First-principles data

indium zinc oxide (amorphous, 1 In per 5 Zn), O atom (bonded to 1 In and 3 Zn; 3.00 Å from the defect) at interstitial H (charge +1; as a hydroxyl; nearest metals Zn at 2.2 Å, Zn at 2.3 Å, Zn at 2.4 Å, Zn at 2.5 Å and Zn at 2.6 Å); r2SCAN (remark: not checked against measurements; a learned potential made the glass; without the cell's charged background, about 0.2 eV higher per unit of positive charge; with the core hole its sign may differ); initial-state O 1s core-level binding energy shift relative to the O average in the defect-free film: 0.22 eV; defect-induced initial-state shift in the O 1s binding energy of the same atom: 0.23 eV
indium gallium oxide (amorphous, 1 In per 5 Ga), O atom (neighbours Ga at 1.87 Å (which has 3 O), Ga at 1.89 Å (5 O), In at 2.03 Å (5 O); 2.7 Å from the defect) at an O vacancy holding two H (charge 0; as two H on metals; the missing O was bonded to 3 Ga; nearest metals Ga at 1.9 Å, Ga at 1.9 Å, Ga at 2.1 Å, Ga at 3.1 Å and Ga at 3.6 Å); r2SCAN (remark: not checked against measurements; a learned potential made the glass; with the core hole its sign may differ); initial-state O 1s core-level binding energy shift relative to the O average in the defect-free film: -0.38 eV; defect-induced initial-state shift in the O 1s binding energy of the same atom: -0.45 eV
amorphous multicomponent oxide with In, Ga and Zn cations in a mole ratio of 4:1:1, O atom (of a hydroxyl; neighbours In at 2.28 Å (which has 6 O), In at 2.41 Å (6 O), In at 2.48 Å (6 O); H at 0.965 Å; 0.97 Å from the defect) at interstitial H (charge +1; as a hydroxyl; nearest metals In at 2.7 Å, Zn at 2.7 Å, Zn at 2.8 Å, In at 2.8 Å and In at 2.9 Å); r2SCAN (remark: not checked against measurements; a learned potential made the glass; without the cell's charged background, about 0.2 eV higher per unit of positive charge; with the core hole its sign may differ); initial-state O 1s core-level binding energy shift relative to the O average in the defect-free film: 0.98 eV; defect-induced initial-state shift in the O 1s binding energy of the same atom: 1.48 eV
amorphous Ga2O3, O atom (bonded to 3 Ga; 2.81 Å from the defect) at an O vacancy holding two H (charge +2; as one H on metal and a hydroxyl; the missing O was bonded to 3 Ga; nearest metals Ga at 1.9 Å, Ga at 2.3 Å, Ga at 2.5 Å, Ga at 2.7 Å and Ga at 2.9 Å); r2SCAN (remark: not checked against measurements; a learned potential made the glass; without the cell's charged background, about 0.2 eV higher per unit of positive charge; with the core hole its sign may differ); initial-state O 1s core-level binding energy shift relative to the O average in the defect-free film: 0.32 eV; defect-induced initial-state shift in the O 1s binding energy of the same atom: 0.02 eV
indium gallium oxide (amorphous, 1 In per 1 Ga), O atom (bonded to 1 In and 2 Ga; 3.35 Å from the defect) at an O vacancy (charge 0; the missing O was bonded to 2 In and 1 Ga; nearest metals Ga at 1.6 Å, In at 2.0 Å, In at 2.3 Å, In at 3.6 Å and In at 3.7 Å); r2SCAN (remark: not checked against measurements; a learned potential made the glass; with the core hole its sign may differ); initial-state O 1s core-level binding energy shift relative to the O average in the defect-free film: 0.33 eV; defect-induced initial-state shift in the O 1s binding energy of the same atom: -0.02 eV
amorphous multicomponent oxide with In, Ga and Zn cations in a mole ratio of 2:1:3, O atom (bonded to 1 Ga and 3 Zn; 3.05 Å from the defect) at an O vacancy holding one H (charge -1; as H on metal; the missing O was bonded to 1 In and 2 Zn; nearest metals Zn at 1.2 Å, In at 1.8 Å, Zn at 2.0 Å, Zn at 3.2 Å and Zn at 3.3 Å); r2SCAN (remark: not checked against measurements; a learned potential made the glass; it may ionize in a larger cell; metals trap two of the electrons, and in HSE06 such forms are almost never as stable as charge +1; without the cell's charged background, about 0.2 eV higher per unit of positive charge; with the core hole its sign may differ); initial-state O 1s core-level binding energy shift relative to the O average in the defect-free film: 0.63 eV; defect-induced initial-state shift in the O 1s binding energy of the same atom: 0.18 eV
gallium zinc oxide (amorphous, 1 Ga per 2 Zn), O atom (bonded to 1 Ga and 3 Zn; 3.98 Å from the defect) at interstitial H (charge -1; as a hydroxyl; nearest metals Ga at 2.3 Å, Ga at 2.5 Å, Ga at 2.5 Å, Zn at 3.0 Å and Zn at 3.5 Å); r2SCAN (remark: not checked against measurements; a learned potential made the glass; metals trap two of the electrons, and in HSE06 such forms are almost never as stable as charge +1; without the cell's charged background, about 0.2 eV higher per unit of positive charge; with the core hole its sign may differ); initial-state O 1s core-level binding energy shift relative to the O average in the defect-free film: 0.03 eV; defect-induced initial-state shift in the O 1s binding energy of the same atom: -0.15 eV
gallium zinc oxide (amorphous, 2 Ga per 1 Zn), O atom (bonded to 2 Ga and 1 Zn; 3.86 Å from the defect) at interstitial H (charge -1; as a hydroxyl; nearest metals Ga at 2.3 Å, Zn at 2.4 Å, Ga at 2.5 Å, Ga at 2.5 Å and Zn at 2.7 Å); r2SCAN (remark: not checked against measurements; a learned potential made the glass; metals trap two of the electrons; includes a lasting rearrangement of the glass; without the cell's charged background, about 0.2 eV higher per unit of positive charge; with the core hole its sign may differ); initial-state O 1s core-level binding energy shift relative to the O average in the defect-free film: 0.05 eV; defect-induced initial-state shift in the O 1s binding energy of the same atom: 0.20 eV